Calculations on wurtzite MgSe in P63mc with G₀W₀@r2SCAN yield a calculated excess of the least direct gap over the band gap by G0W0, before the exciton of 0.00 eV.